First-principles data

crystal	symmetry	case	functional	result
BaMgSe2	Cmcm	electrons	r²SCAN + SOC	thermoelectric power at 900 K and a carrier density of 1e+18 cm⁻³ -544 μV/K; thermoelectric power at 900 K and a carrier density of 1e+19 cm⁻³ -348 μV/K; thermoelectric power at 900 K and a carrier density of 1e+20 cm⁻³ -165 μV/K
GaLiSi2O6	#15	hole transport	r²SCAN + SOC	thermoelectric power at 900 K and a carrier density of 1e+18 cm⁻³ 839 μV/K; thermoelectric power at 900 K and a carrier density of 1e+19 cm⁻³ 640 μV/K; thermoelectric power at 900 K and a carrier density of 1e+20 cm⁻³ 442 μV/K; thermoelectric power at 900 K and a carrier density of 1e+21 cm⁻³ 245 μV/K